Computed values

At the r²SCAN level, Pt2Si in I4/mmm shows a magnetic moment of 0.00 μB/atom.

As measured, AlCo2V (Fm-3m) has a saturation moment per atom of 0.412 μB (L2_1/B2, partial B2 disorder). According to GGA-PBE, AlCo2V in Fm-3m has a magnetic moment of 0.50 μB/atom.